Simulation summary

| Formula | Case | Method | Remark | Result |
|---|---|---|---|---|
| methylated amorphous SiO₂ with 2.8 Si-CH₃/nm² and 1.4 OH/nm² (model of SiOCH) | reaction O-H* + Ru(cymene)(chd) → O-Ru(cymene)(chd·H)* (Ru(cymene)(chd) = (1,3-cyclohexadiene)(p-cymene)ruthenium) at a full inhibitor layer of bis(dimethylamino)dimethylsilane (bound by SiMe2(NMe2)2 + H* → SiC4H12N* + C2H7N; 0.7 per nm²), supercell area of 1.45 nm² | r2SCAN+rVV10 | not checked against measurements; from a constrained structure, not a true saddle; one patch of a glass that a learned potential made; the slab may have a lower form | transition-state energy (relative to the separated reactants) 1.04 eV; activation barrier (from the adsorbed state) 1.88 eV; shift of the transition-state energy by the inhibitor (inhibited less uninhibited surface, each at its best site) 1.04 eV |
| clean Cu(111) | reaction [C4H9S]* + MoCl5 → Cl* + [C4H9S]MoCl4 at a full inhibitor layer of butanethiol (bound by BuSH → C4H9S* + ½ H2; 6.1 per nm²), supercell area of 1.48 nm² | rev-vdW-DF2//r2SCAN+rVV10 | not checked against measurements; a higher saddle may lie on the way; an inhibitor lifts off the surface, over an unknown barrier; from a constrained structure, not a true saddle; includes a rearrangement of the surface; the top may be a constrained point on the way into the layer | transition-state energy (relative to the separated reactants) 1.55 eV |
| bare Ru(0001) | reaction AlMe3 → AlMe2* + Me* (AlMe3 = trimethylaluminium) at a full inhibitor layer of aniline (bound by aniline → C6H6N* + ½ H2; 1.9 per nm²), less one molecule per cell,, 1.57 nm² cell | r2SCAN+rVV10 | not checked against measurements; other bonds change too | transition-state energy (relative to the separated reactants) -2.63 eV; reaction energy (from the separated reactants to the adsorbed products) -2.90 eV |
| amorphous Si₃N₄, surface groups: 4.3 NH₂/nm² + 4.3 NH/nm² | reaction [C2H3O2]* + HfCp2Cl2 → Cl* + [C2H3O2]Hf(C5H5)2Cl (HfCp2Cl2 = dichlorobis(cyclopentadienyl)hafnium) at a full inhibitor layer of acetic acid (bound by AcOH + NH2* → C2H3O2* + NH3; 4.3 per nm²), less one molecule per cell,, supercell area of 1.16 nm² | rev-vdW-DF2//r2SCAN+rVV10 | not checked against measurements; its edge-sharing tetrahedra may be unusually reactive; one patch of a glass that a learned potential made; the slab has a lower form | transition-state energy (relative to the separated reactants) 1.56 eV; activation barrier (from the adsorbed state) 2.49 eV; reaction energy (from the separated reactants to the adsorbed products) -0.48 eV; reaction energy (from the separated reactants to the separated products) 0.27 eV |
| amorphous HfO₂ with 6.7 OH/nm² | reaction HfCl4 → HfCl3* + Cl* at a full inhibitor layer of hexanethiol (bound by HexSH + OH* → C6H13S* + H2O; 4.2 per nm²), less one molecule per cell,, supercell area of 1.19 nm² | rev-vdW-DF2//r2SCAN+rVV10 | not checked against measurements; an unconfirmed saddle; one patch of a glass that a learned potential made | transition-state energy (relative to the separated reactants) -0.55 eV; activation barrier (from the adsorbed state) 0.94 eV; shift of the transition-state energy by the inhibitor (inhibited less uninhibited surface, each at its best site) 1.22 eV |
| a-SiC:H with 42 at.% H (modeled as Si₄₀C₄₄H₆₀) | reaction Si-CH3 + HCl → Si-Cl + CH4 of one molecule with one Si-CH3 bond, averaged over 3 representative bonds | rev-vdW-DF2 on r2SCAN+rVV10 geometries | barely checked against measurements; the glass is a bond-switching model; probably about 0.2 eV too low, to judge by coupled cluster on molecules; at some sites a higher saddle may lie on the way | transition-state energy (relative to the free gas and the empty glass) 1.35 eV; activation barrier (from the molecule's lowest state beside the bond) 1.16 eV |
| clean W(110) | reaction HfCp(NMe2)3 → C11H22HfN3* + H* (by C-H scission; HfCp(NMe2)3 = (cyclopentadienyl)tris(dimethylamido)hafnium) at a full inhibitor layer of benzotriazole (bound by benzotriazole → C6H5N3*; 2.0 per nm²), less one molecule per cell,, supercell area of 1.48 nm² | optB88-vdW//r2SCAN+rVV10 | not checked against measurements | transition-state energy (relative to the separated reactants) -1.05 eV; activation barrier (from the adsorbed state) 0.95 eV; shift of the transition-state energy by the inhibitor (inhibited less uninhibited surface, each at its best site) 1.47 eV; reaction energy (from the separated reactants to the adsorbed products) -2.15 eV |
| bare Mo(110) | reaction Mo(PhEt)2 → C16H19Mo* + H* (by C-H scission; Mo(PhEt)2 = bis(ethylbenzene)molybdenum) at a full inhibitor layer of trimethoxy(propyl)silane (bound by Si(nPr)(OMe)3 → SiC5H13O2* + CH2O* + ½ H2; 2.0 per nm²), less one molecule per cell,, 1.54 nm² cell | optB88-vdW//r2SCAN+rVV10 | not checked against measurements; from a constrained structure, not a true saddle | transition-state energy (relative to the separated reactants) -1.20 eV; shift of the transition-state energy by the inhibitor (inhibited less uninhibited surface, each at its best site) 1.67 eV |
| amorphous Al2O3 with 7.2 OH per nm² | reaction [C2H3O2]* + AlMe2(OiPr) → Me* + [C2H3O2]AlMe(OiPr)* (AlMe2(OiPr) = isopropoxodimethylaluminium) at a full inhibitor layer of acetic acid (bound by AcOH + OH* → C2H3O2* + H2O; 5.4 per nm²), 1.11 nm² cell | optB88-vdW//r2SCAN+rVV10 | not checked against measurements; one patch of a glass that a learned potential made; the reference layer relaxed to a lower form; the slab has a lower form | transition-state energy (relative to the separated reactants) 0.86 eV; activation barrier (from the adsorbed state) 2.38 eV; reaction energy (from the separated reactants to the adsorbed products) 0.20 eV |
| phosphorus-doped oxide (PSG) with 1 P per 8 Si (Si₃₂P₄O₇₄ cell) | reaction P-O + HF → P-F + H-O of one molecule with one P-O bond, lowest-lying among such bonds considered | PBE0-D3(BJ) on r2SCAN+rVV10 geometries | barely checked against measurements; the glass is a bond-switching model; probably about 0.2 eV too low, to judge by coupled cluster on molecules; a higher saddle may lie on the way; the H passes by way of another atom | transition-state energy (relative to the free gas and the empty glass) 0.54 eV |